First-principles data

compound & space group & method & bulk modulus [GPa] \\
\hline
AlIn$_2$Lu & P4/mmm & vdW-DF2 & 43 \\
F$_2$NaSe$_2$ & C2/m & DFT (PBEsol) & 25 \\
IrGa2 & Immm & DFT (PBEsol) & 189 \\
CaGa$_2$Si$_2$ & P6$_3$/mmc & DFT (PBEsol) & 60 \\
BiGa$_5$P$_4$ & R3m & SevenNet-0 (machine-learned potential) & 57 \\
Cl$_5$InK$_2$ & C2 & CAM-B3LYP+SOC & 9 \\
Ca2MgO3 & P-3m1 & N12 & 128 \\
MgNZr$_3$ & Pm-3m & DFT-LDA & 143 \\